Q: What does DFT-r2SCAN give for Cu2ZnGeSeS3 (Cm, #8)?
A: The K0 is 79 GPa.